Within r²SCAN, orthorhombic PbRh2Sn3 [Fmm2, no. 42] (pressure: 12 GPa) is found to have a D(E) averaged from about 0.2 eV below to about 0.2 eV above EF of 0.350 states/eV per atom.
Within r²SCAN, tetragonal GeP2Zn [P-4m2, no. 115] ((001) biaxial strain, ε = +3%) is found to have an E_strain of 14.93 meV per atom and a mean biaxial stress (tension positive) of 3.880 GPa.
Within PBEsol, LaPdZn2 [R3m] is found to have a lowest zone-center optical phonon frequency (negative if imaginary) of 56.25 cm⁻¹.
rhombohedral alite (Ca3O5Si) was studied in DD-RSH-CAM, where its theoretical band gap Eg equals 6.73 eV.
Within HSE06, tetragonal PtW [P4/nmm, no. 129] is found to have a D(E) averaged from about 0.2 eV below to about 0.2 eV above EF of 0.429 states/eV per atom, a ⟨vF⟩ of 6.484 10⁵ m/s, a polycrystalline shear modulus in the Voigt-Reuss-Hill approximation of 100.0 GPa, an E_VRH of 270.0 GPa, a C11 of 591.9 GPa and a C12 of 96.81 GPa.
orthorhombic F3HSi [Cmc21, no. 36] (pressure: 6 GPa) was studied in vdW-DF-cx, where its V/N equals 10.2 Å³/atom.
O1-NiO2 [P-3m1] (+2.4% shear strain between [1-100] and [0001]) was studied in LDA (remark: doubtful: it relaxed to a cell whose proportions differ from the given one's by over 8%; without LO-TO splitting), where its highest Γ-point phonon frequency equals 659 cm⁻¹.
monoclinic Cu2Na2SnTe4 [C2/m, no. 12] was studied in r²SCAN, where its D(E) averaged from about 0.2 eV below to about 0.2 eV above EF equals 0.310 states/eV per atom.
rhombohedral Co2In2Ni [R3m, no. 160] (fixed Co2NiAl2 cell) was studied in PBEsol+DMFT, where its maximum dynamically screened moment of a d shell in the paramagnetic state equals 0.600 Bohr magnetons, its maximum instantaneous local moment of a d shell equals 1.450 Bohr magnetons and its QP mass enhancement equals 1.901.
Within MACE-MPA-0 (machine-learned potential), cubic Al3MgO [Pm-3m, no. 221] is found to have an E_f of -0.71 eV atom⁻¹.
monoclinic Br4Cl2InRbSn [C2, no. 5] ((001) biaxial strain, ε = -2.4%) was studied in r²SCAN, where its E_strain equals 3.262 meV per atom and its mean biaxial stress (tension positive) equals -0.572 GPa.
Within HSE06+BSE, monoclinic AlInO3 [P21/m, no. 11] is found to have a refractive index n at 589 nm with electron-hole interaction of 1.896.